DFT results

* HZO (HfZrO4) (Pc), tungsten substituting for hafnium complexed with an oxygen vacancy, polar orthorhombic phase, Hf and Zr in alternate (001) planes, charge +1, spin 1/2, on the O site with 2 Hf and 2 Zr at a mean 2.19 Å, about C1 symmetry, nucleus: W with 6 O at 1.94 to 2.16 Å, part of the defect and with the most spin: DD-PBE0 on HSE06 geometries (remark: transition-metal guests' couplings missed their lab check; much of the isotropic part may be the PAW potential's error; the PAW potential made test molecules' isotropic parts too large; the orbital term is left out, and may be large; the isotropic part lacks core polarization) ¹⁸³W isotropic hyperfine coupling constant -171 MHz